We ran DFT (r2SCAN) on SnPb<sub>3</sub>O<sub>4</sub> (tin lead oxide) [I4mm, No. 107] and found that its minimum optical phonon frequency ω<sub>min</sub> at the Γ point (imaginary modes negative) is 66.55 cm⁻¹.

We ran N12 on BeOsGe [I4mm] and found that its minimum optical phonon frequency ω<sub>min</sub> at the Γ point (imaginary modes negative) is 182.9 cm⁻¹, its mean electronic dielectric constant ε<sub>∞</sub> is 17.71 and its directionally averaged long-wavelength refractive index is 4.208.

When Rb2KTlBr4 [P2/m] is calculated with DFT (r2SCAN), the minimum optical phonon frequency ω<sub>min</sub> at the Γ point (imaginary modes negative) is 29.17 cm⁻¹.

When In<sub>5</sub>Ga<sub>2</sub>P<sub>5</sub>As<sub>2</sub> [R3m, No. 160] (ε<sub>biax</sub> = -1.5% in the (0001) plane) is calculated with DFT (PBEsol), the minimum optical phonon frequency ω<sub>min</sub> at the Γ point (imaginary modes negative) is 28.93 cm⁻¹.

When BaMgZrSe<sub>4</sub> (barium magnesium zirconium selenide) [P4/nbm, No. 125] (ε<sub>biax</sub> = +2.4% in the (001) plane) is calculated with PET-OMat-S (machine-learned potential), the minimum optical phonon frequency ω<sub>min</sub> at the Γ point (imaginary modes negative) is 35.79 cm⁻¹.

When pyroxene-type BiGaO<sub>3</sub> is calculated with DFT (PBEsol), the minimum optical phonon frequency ω<sub>min</sub> at the Γ point (imaginary modes negative) is 17.06 cm⁻¹, the mean electronic dielectric constant ε<sub>∞</sub> is 5.325 and the directionally averaged long-wavelength refractive index is 2.308.

When Hf<sub>3</sub>IrAl<sub>3</sub>Si<sub>2</sub> (hafnium iridium aluminum silicide) [P-62m, No. 189] is calculated with DFT (PBEsol), the minimum optical phonon frequency ω<sub>min</sub> at the Γ point (imaginary modes negative) is 69.47 cm⁻¹, the phonon-limited in-plane resistivity ρ<sub>ab</sub> at 300 K is 109.4 μΩ-cm, the c-axis electron-phonon resistivity at 300 K is 190.6 μΩ-cm, the λ is 1.103 and the average distance an electron travels between collisions at 300 K is 2.191 nm.

We ran SevenNet-l3i5 (machine-learned potential) on KZrSbO<sub>5</sub> [C2/c, No. 15] and found that its minimum optical phonon frequency ω<sub>min</sub> at the Γ point (imaginary modes negative) is 62.47 cm⁻¹.

When Zn<sub>3</sub>PI<sub>3</sub> [Pm, No. 6] is calculated with DFT (r2SCAN), the minimum optical phonon frequency ω<sub>min</sub> at the Γ point (imaginary modes negative) is 38.59 cm⁻¹, the mean electronic dielectric constant ε<sub>∞</sub> is 5.381 and the directionally averaged long-wavelength refractive index is 2.320.

We ran PET-MAD-S 1.6 (machine-learned potential) on Fr2K6Te3Se [Fmm2] and found that its minimum optical phonon frequency ω<sub>min</sub> at the Γ point (imaginary modes negative) is 31.00 cm⁻¹.

When the Ti-Pt-Au compound TiPtAu<sub>2</sub> [P4/mmm, No. 123] is calculated with PET-OMat-S (machine-learned potential), the minimum optical phonon frequency ω<sub>min</sub> at the Γ point (imaginary modes negative) is 50.79 cm⁻¹.

When CuHg<sub>2</sub>GaTe<sub>3</sub>S [Cm, No. 8] (ε<sub>biax</sub> = +1.2% in the (001) plane) is calculated with PET-OMAD-S+D3(BJ) (machine-learned potential), the minimum optical phonon frequency ω<sub>min</sub> at the Γ point (imaginary modes negative) is 28.47 cm⁻¹.

When AlTlP<sub>2</sub> (aluminum thallium phosphide) [I-42d, No. 122] is calculated with DFT (r2SCAN), the minimum optical phonon frequency ω<sub>min</sub> at the Γ point (imaginary modes negative) is 56.31 cm⁻¹.

We ran DFT (PBEsol) on Hg3Se2Te [C2] and found that its minimum optical phonon frequency ω<sub>min</sub> at the Γ point (imaginary modes negative) is 24.44 cm⁻¹.

We ran DFT (PBEsol) on CdIn<sub>4</sub>P<sub>4</sub>S [R3m, No. 160] and found that its minimum optical phonon frequency ω<sub>min</sub> at the Γ point (imaginary modes negative) is 35.67 cm⁻¹.

We ran DFT (r2SCAN) on NbNi2Si2 [I4/mmm] and found that its minimum optical phonon frequency ω<sub>min</sub> at the Γ point (imaginary modes negative) is 158.0 cm⁻¹.

We ran hybrid DFT (HSE06) on chalcopyrite MgSiAs<sub>2</sub> [I-42d, No. 122] (ε<sub>biax</sub> = +3% in the (001) plane) and found that its minimum optical phonon frequency ω<sub>min</sub> at the Γ point (imaginary modes negative) is 87.56 cm⁻¹.

When the Au-Cu-In compound AuCu<sub>2</sub>In [I-4m2, No. 119] is calculated with DFT (PBEsol), the minimum optical phonon frequency ω<sub>min</sub> at the Γ point (imaginary modes negative) is 85.61 cm⁻¹.

We ran DFT (PBEsol) on PtRhCu2 [Fm-3m] and found that its minimum optical phonon frequency ω<sub>min</sub> at the Γ point (imaginary modes negative) is 137.2 cm⁻¹.

We ran DFT (PBEsol) on Cu<sub>2</sub>GeS<sub>3</sub> [Imm2, No. 44] (uniaxially strained by -1.5% along [010]) and found that its minimum optical phonon frequency ω<sub>min</sub> at the Γ point (imaginary modes negative) is 67.90 cm⁻¹.

We ran SevenNet-0 (machine-learned potential) on Mg2YCu2 [I4/mmm] (on the lattice of Mg2YPd2) and found that its minimum optical phonon frequency ω<sub>min</sub> at the Γ point (imaginary modes negative) is 83.62 cm⁻¹.

We ran DFT (PBEsol) on the Sr-Mg-Ag compound SrMgAg<sub>5</sub> [I-4m2, No. 119] and found that its minimum optical phonon frequency ω<sub>min</sub> at the Γ point (imaginary modes negative) is 66.69 cm⁻¹.

We ran DFT (r2SCAN) on ReAg8 [I4/mmm] and found that its minimum optical phonon frequency ω<sub>min</sub> at the Γ point (imaginary modes negative) is 87.04 cm⁻¹.

When La<sub>2</sub>S<sub>2</sub>Te [P-3m1, No. 164] is calculated with DFT (r2SCAN), the minimum optical phonon frequency ω<sub>min</sub> at the Γ point (imaginary modes negative) is 76.54 cm⁻¹, the κ<sub>l</sub>,avg (300 K) is 4.292 W m⁻¹ K⁻¹, the basal-plane (⊥ c) lattice thermal conductivity at T = 300 K is 4.161 W m⁻¹ K⁻¹, the κ<sub>L</sub>,c(300 K) is 4.554 W m⁻¹ K⁻¹ and the lattice thermal conductivity (κ<sub>xx</sub> + κ<sub>yy</sub> + κ<sub>zz</sub>)/3 at 300 K with one isotope per element is 4.349 W m⁻¹ K⁻¹.

We ran PET-OMAD-S (machine-learned potential) on CdHg2Zn2Te5 [R3m] and found that its minimum optical phonon frequency ω<sub>min</sub> at the Γ point (imaginary modes negative) is 14.83 cm⁻¹.

When RbLaSTe [R3m, No. 160] is calculated with DFT (r2SCAN), the minimum optical phonon frequency ω<sub>min</sub> at the Γ point (imaginary modes negative) is 67.34 cm⁻¹, the κ<sub>l</sub>,avg (300 K) is 2.019 W m⁻¹ K⁻¹, the basal-plane (⊥ c) lattice thermal conductivity at T = 300 K is 2.435 W m⁻¹ K⁻¹, the κ<sub>L</sub>,c(300 K) is 1.186 W m⁻¹ K⁻¹ and the lattice thermal conductivity (κ<sub>xx</sub> + κ<sub>yy</sub> + κ<sub>zz</sub>)/3 at 300 K with one isotope per element is 2.038 W m⁻¹ K⁻¹.

We ran PET-MAD-S 1.6+D3(BJ) (machine-learned potential) on Ga<sub>7</sub>P<sub>3</sub>AsSb<sub>3</sub> [R3m, No. 160] and found that its minimum optical phonon frequency ω<sub>min</sub> at the Γ point (imaginary modes negative) is 32.15 cm⁻¹, its κ<sub>l</sub>,avg (300 K) is 16.82 W m⁻¹ K⁻¹, its basal-plane (⊥ c) lattice thermal conductivity at T = 300 K is 19.35 W m⁻¹ K⁻¹, its κ<sub>L</sub>,c(300 K) is 11.75 W m⁻¹ K⁻¹ and its lattice thermal conductivity (κ<sub>xx</sub> + κ<sub>yy</sub> + κ<sub>zz</sub>)/3 at 300 K with one isotope per element is 17.16 W m⁻¹ K⁻¹.

We ran PET-OMat-S (machine-learned potential) on Ru5Ni [P-6m2] (+3.6% uniaxial strain along [1-100], other dimensions held) and found that its minimum optical phonon frequency ω<sub>min</sub> at the Γ point (imaginary modes negative) is 80.13 cm⁻¹.

We ran PET-OMat-S+D3(BJ) (machine-learned potential) on Hf<sub>3</sub>Zr<sub>2</sub>S<sub>6</sub>Se<sub>4</sub> [P3m1, No. 156] (under 1 GPa) and found that its minimum optical phonon frequency ω<sub>min</sub> at the Γ point (imaginary modes negative) is 17.56 cm⁻¹.

When Mg2CdZnS4 [R3m] is calculated with DFT (r2SCAN), the minimum optical phonon frequency ω<sub>min</sub> at the Γ point (imaginary modes negative) is 69.25 cm⁻¹, the κ<sub>l</sub>,avg (300 K) is 1.397 W m⁻¹ K⁻¹, the basal-plane (⊥ c) lattice thermal conductivity at T = 300 K is 1.520 W m⁻¹ K⁻¹ and the lattice thermal conductivity (κ<sub>xx</sub> + κ<sub>yy</sub> + κ<sub>zz</sub>)/3 at 300 K with one isotope per element is 1.402 W m⁻¹ K⁻¹.

When LiScIrSb (lithium scandium iridium antimonide) [F-43m, No. 216] is calculated with MACE-MPA-0 (machine-learned potential), the minimum optical phonon frequency ω<sub>min</sub> at the Γ point (imaginary modes negative) is 137.1 cm⁻¹.

When the Hf-Cu-Al compound HfCu<sub>4</sub>Al [F-43m, No. 216] is calculated with MACE-MPA-0 (machine-learned potential), the minimum optical phonon frequency ω<sub>min</sub> at the Γ point (imaginary modes negative) is 73.45 cm⁻¹.